Simulation summary

Neutral interstitial hafnium in Mg₃Hf₃Zr (space group P6₃/m) (28-atom simulation cell) was studied in r²SCAN, where its largest shift of a host atom equals 2.776 Å.
Within HSE06, gallium incorporated on the germanium sublattice (site 3 of 3) in LiCo₆Ge₆ (space group P3̄1m) (1 out of 18) is found to have a substitution energy of 0.34 eV.
Within rVV10, chlorine incorporated on the selenium sublattice in Ti₃Se₂ (space group I4/mmm) (1 out of 10) is found to have a substitution energy of -0.12 eV.
Gallium incorporated on the platinum sublattice (site 1 of 2) in SnPt₃Se₈ (space group C2/m) (1 out of 6) was studied in HSE06+D3(BJ) (remark: doubtful: it includes the strain energy of another functional's geometry), where its substitution energy equals -0.05 eV.
Within OFR2, CsAgCdTe₂ (space group I4̄m2) is found to have an electron effective mass of 0.18 electron masses.
Sc substituting for Ta (site 1 of 2) in Ta2TiSiC4 (space group P3m1) (1 in 8) was studied in PET-OMAD-S (machine-learned potential), where its substitution energy equals -0.34 eV.
Within PBEsol+D3(BJ), silver incorporated on the cadmium sublattice in Na₂YbCdSb₂ (space group Pmc2₁) (1 out of 4) (remark: doubtful; 4f moments left out) is found to have a net spin moment of the cell of 0.002 μB and a largest spin moment on one atom of 0.000 μB.
A neutral tantalum-on-tungsten antisite defect (site 2 of 2) in Ti₂TaW₃N₆ (space group Pmm2) (24-atom cell, chemical potentials of the pure elements) was studied in HSE06 (remark: doubtful: it includes the strain energy of another functional's geometry), where its formation energy equals -2.19 eV.
A neutral gallium-on-yttrium antisite defect in Y₂Ga₃Al₃ (space group Pmmm) (32-atom cell, chemical potentials of the pure elements) was studied in r²SCAN, where its formation energy equals 3.20 eV.
Cesium incorporated on the barium sublattice (site 2 of 2) in Ba₃ScNb₂O₉ (space group P3̄m1) (1 out of 6) was studied in PET-OMat-S (machine-learned potential), where its substitution energy equals 2.21 eV.
The (001) surface of Rb2Te5 (space group C2/m) (5.1 Å film) was studied in GGA-PBEsol, where its ionization energy equals 3.36 eV.
The (110) facet of vanadium monoboride (VB) (space group I4₁/amd) (6.3 Å thin film) was studied in MS-PBEl, where its work function equals 4.45 eV.